DFT results

Ga2Ag3Ca [P6/mmm, no. 191] was studied in PET-OMat-S (machine-learned potential), where its atomic volume equals 20.5 Å³/atom.
Within r2SCAN, La2PdGa [Amm2] is found to have a bulk modulus B_0 of 59 GPa.